Calculated properties

PBE0-D3(BJ)/SMD//B3LYP-D4 run on the aqueous cleavage of the B-O bond of BF2-OSi(OH)3 (a cluster model of borosilicate glass) by OH⁻ with N(CH3)4⁺, 3 further explicit waters, etchant at 1 mol/L, its parts already together, associative path (remark: this method missed its lab check; the change with temperature is unreliable) finished: log10 of the reaction rate per bond in 1/s from the Eyring equation at 80 °C with the preassociated etchant complex at 1 M = -0.9
r2SCAN-D4/SMD//B3LYP-D4 run on the aqueous cleavage of the Si-C bond of SiF3-CH2Cl (a cluster model of a low-k film, as made or after a plasma) by acid hydrolysis with H3O⁺, 3 further explicit waters, etchant at 1 mol/L, associative path (remark: this method missed its lab check; the change with temperature is unreliable; probably too high, as the hydronium must stay beside the bond) finished: lg(k/s⁻¹) per bond from Eyring theory at 80 °C and c(etchant) = 1 mol/L = -12.4, lg(k/s⁻¹) per bond from Eyring theory at 160 °C and c(etchant) = 1 mol/L = -9.7
r2SCAN-D4/SMD//B3LYP-D4 run on HF2⁻-mediated Si–N bond breaking in the Si(NH2)3-NH2 cluster model of silicon nitride in water, no explicit water beyond the model, etchant concentration 1 mol·L⁻¹, associative mechanism (remark: this method missed its lab check; the change with temperature is unreliable; with so few waters the barrier may be far off; ωB97M-V's Si-N barriers are far below those from measured etch rates) finished: lg(k/s⁻¹) per bond from Eyring theory at 80 °C and c(etchant) = 1 mol/L = 2.0